Simulation summary

TiMoS2Se2 [Pm] by MS0 -> electronic DOS in a window of about ±0.4 eV centered on the Fermi energy 0.197 states/eV per atom
Sc5CSe4 [I4/m, #87], sulfur replacing selenium (SSe), 1-in-12 replacement by LDA -> electronic DOS in a window of about ±0.4 eV centered on the Fermi energy 0.477 states/eV per atom
La2Pt4AlGe3 [P-4m2, #115], neutral vacancy on the platinum sublattice (VPt) (site 1 of 3), 30 atoms/cell by PBEsol -> electronic DOS in a window of about ±0.4 eV centered on the Fermi energy 0.548 states/eV per atom
MgCdHg3O5 [Cm, #8] by optPBE-vdW -> electronic DOS in a window of about ±0.4 eV centered on the Fermi energy 0.154 states/eV per atom
Pd9CuIn2 [P4/mmm, #123], neutral antisite indium on the palladium sublattice (InPd) (site 1 of 4), 24 atoms/cell by r²SCAN+D3(BJ)-ATM -> electronic DOS in a window of about ±0.4 eV centered on the Fermi energy 0.678 states/eV per atom
PdRuF6 [R-3, #148], iron replacing ruthenium (FeRu), 1-in-4 replacement by r2SCAN (remark: doubtful) -> electronic DOS in a window of about ±0.4 eV centered on the Fermi energy 0.194 states/eV per atom, degree of spin polarisation around EF -95.32 %, net spin magnetisation per cell 4 Bohr magnetons
Ag2CuSn [P4/mmm, #123], palladium replacing copper (PdCu), 1-in-8 replacement by PBEsol -> electronic DOS in a window of about ±0.4 eV centered on the Fermi energy 0.302 states/eV per atom
Pd3S8 [R-3, #148] by r2SCAN -> electronic DOS in a window of about ±0.4 eV centered on the Fermi energy 0.457 states/eV per atom